[r2SCAN+D3(BJ)] (010) Pd5Se surface (space group C2/m), d_slab = 8.7 Å: vacuum work function = 5.0 eV
[r2SCAN] (001) NiNbO4 surface (space group C2/m), d_slab = 12.2 Å: vacuum work function = 6.5 eV
[r2SCAN] (110) Hf2TaIr surface (space group P4/mmm), d_slab = 9.2 Å: vacuum work function = 4.2 eV
[r2SCAN] (110) MgLaYAl surface (space group F-43m), d_slab = 5.3 Å: vacuum work function = 3.2 eV
[PBEsol] (100) Pt4Si surface (space group P4/nmm), d_slab = 7.9 Å: vacuum work function = 5.4 eV
[PBEsol] (010) Sc2ZrNiAu2Al3 surface (space group Amm2), d_slab = 18.7 Å: vacuum work function = 3.8 eV
[HSE03+SOC] (11-20) WMo2CrN4 surface (space group P-6m2), d_slab = 5.6 Å: vacuum work function = 4.4 eV
[HSE06] (100) Nb6PtGa surface (space group I4/mmm), d_slab = 11.9 Å: vacuum work function = 4.6 eV
[r2SCAN+SOC] (110) TaRh5Ga4 surface (space group P4/mmm), d_slab = 6.2 Å: vacuum work function = 4.7 eV
[r2SCAN] (100) Mg6AuZn surface (space group I4/mmm), d_slab = 11.4 Å: vacuum work function = 3.9 eV
[optB88-vdW] (010) La2CoPtO6 surface (space group P2_1/c), d_slab = 8.7 Å: vacuum work function = 4.9 eV
[HISS] PdAuAl4, (101) film, about 14 Å thick ({111} on the underlying cubic axes), with In for the outermost Al: vacuum work function = 3.9 eV
[PBEsol] (10-10) Zr6GeSb2 surface (space group P-62m), d_slab = 13.0 Å: vacuum work function = 3.8 eV
[r2SCAN+D3(BJ)-ATM] (100) AgSn surface (space group I4/m), d_slab = 15.9 Å: vacuum work function = 4.2 eV
[PBEsol] ZrPd2Zn2, (100) slab, ≈11-Å-thick layer with the outermost Pd substituted by Pt, indices in the ordered crystal's lattice basis: vacuum work function = 4.7 eV
[GAM] NbFeSe2 (space group P2_1/c), two-dimensional crystal, 2-layer: vacuum work function = 4.4 eV
[PBEsol] Co6Pd (space group R-3m), (11-20) surface, 3.8 Å film: vacuum work function = 4.5 eV
[AM05] (10-11) PdNi2Sn4 surface (space group R-3m), d_slab = 10.6 Å: vacuum work function = 4.2 eV
[HSE06] (110) Au2AgZn surface (space group P4/mmm), d_slab = 8.5 Å: vacuum work function = 4.5 eV
[r2SCAN+D3(BJ)-ATM] (10-10) Hf3Ir3GaGe2 surface (space group P-62m), d_slab = 22.5 Å: vacuum work function = 4.1 eV
[optPBE-vdW] (001) Mg5Pt6In surface (space group Immm), d_slab = 12.5 Å: vacuum work function = 4.4 eV
[HSE06] Sc2In3 (space group P4/m), (100) surface, 3.5 Å film: vacuum work function = 3.8 eV
[r2SCAN] (100) La2Ni2In surface (space group P4/mbm), d_slab = 11.3 Å: vacuum work function = 2.6 eV
[TASK] (100) ScAu3 surface (space group Pmmn), d_slab = 7.2 Å: vacuum work function = 3.9 eV
[TASK] NiGe (nickel germanide) (space group P6/mmm), (10-10) surface, d_slab = 14.3 Å (remark: doubtful): vacuum work function = 4.2 eV
[HSE06] TiZnGa, (11-20) slab, ~8 Å thick: vacuum work function = 4.6 eV
[LDA] CoIn6Bi2 (space group P-62m), (10-10) surface, 20.7 Å film: vacuum work function = 4.5 eV
[r2SCAN] (100) MgRuGa surface (space group Amm2), d_slab = 14.7 Å: vacuum work function = 4.2 eV
[HSE06+D3(BJ)] Hf2ZrV2Se10 (space group C2/m), two-dimensional crystal, 2-layer (remark: doubtful: this k-mesh is coarse for a metal): vacuum work function = 6.1 eV
[HSE06] Ba2AuCu (space group R3m), (11-20) surface, 4.5 Å film: vacuum work function = 2.6 eV
[PBEsol] V8N (space group P42/mnm), (100) surface, 4.3 Å film: vacuum work function = 4.6 eV
[r2SCAN+rVV10] (100) In4GeS3 surface (space group Pmmn), d_slab = 8.3 Å: vacuum work function = 4.0 eV